Calculated properties

Crystal; Symmetry; Case; Method; Remark; Net spin moment of the cell [μB]; Largest spin moment on one atom [μB]
ordered GaP₀.₃₇₅As₀.₆₂₅; P2; neutral gallium antisite on the arsenic site (site 2 of 3), 32-atom supercell; r2SCAN+D3(BJ); doubtful: the moment doesn't fit the electron count, so bands are partly filled on this k-mesh; 1.037; 0.137
Na₂PdO₃; C2/m; neutral lithium interstitial, 36-atom supercell; r2SCAN+D3(BJ)-ATM; -; 1; 0.568
β-yttrium pyrosilicate; C2/m; manganese at the yttrium position, 1-in-6 replacement; DFT-r2SCAN; -; 4; 3.543
Ag3SbF12; P-1; neutral F vacancy (site 4 of 6), 32-atom cell; DFT-PBEsol; doubtful: the moment doesn't fit the electron count, so bands are partly filled on this k-mesh; 0.582; 0.124
CsHg₂InSe₄; I222; arsenic at the selenium position, 1-in-16 replacement; DFT-r2SCAN; -; 1; 0.477
Cd2ZnSeTe2; P3m1; Sb substituting for Te (site 3 of 4), 1 in 16; r2SCAN+D3(BJ)-ATM; doubtful: the moment doesn't fit the electron count, so bands are partly filled on this k-mesh; 0.556; 0.147
tetragonal tungsten(VI) oxide; P4/ncc; lutetium at the tungsten position, 1-in-8 replacement; DFT-PBEsol; -; 3; 0.713
ScInGaN₃; Cc; neutral missing indium atom, 36-atom supercell; r2SCAN+rVV10; -; 3; 0.654